DFT results

## InCd2PN4 (space group Pmn2_1, No. 31)
PET-OMat-S (machine-learned potential) results
V/N: 13.9 A^3/atom

## GaAl2B2P5 (space group Cm, No. 8), +1.5% uniaxial strain along [010]
PET-OMAD-S (machine-learned potential) results
V/N: 16.5 A^3/atom

## AlW2C (space group P6_3/mmc, No. 194)
DFT-PBEsol results
V/N: 13.1 A^3/atom

## ZrMg6S8 (space group Fm-3m, No. 225)
PET-OMAD-S+D3(BJ) (machine-learned potential) results
V/N: 17.8 A^3/atom

## CuTiHf (space group I4mm, No. 107)
DFT-r2SCAN results
V/N: 16.8 A^3/atom

## In2Ba3As3P (space group C2, No. 5), at 1 GPa
PET-OMat-S (machine-learned potential) results
V/N: 31.9 A^3/atom

## Ti2ZnN (space group P63/mmc), -1.2% uniaxial strain along [1-100]
DFT-PBEsol results
V/N: 12.7 A^3/atom

## ZnCd3SSe2Te (space group Cm), +2% uniaxial strain along [010]
DFT-HSE06 results
V/N: 28.1 A^3/atom

## ordered MnFeIn0.5Ga1.5 (space group Fmmm, No. 69)
DFT-r2SCAN results
remark: not the ground state; doubtful
V/N: 14.6 A^3/atom

## PbSn2Ca3S6 (space group C2/m, No. 12)
SevenNet-0 (machine-learned potential) results
V/N: 24.8 A^3/atom

## SnKS3 (space group P-1, No. 2), -3% biaxial strain in the (001) plane
DFT-PBEsol results
V/N: 26.4 A^3/atom

## RuMoVTa (space group F-43m, No. 216)
DFT-PBEsol results
V/N: 14.7 A^3/atom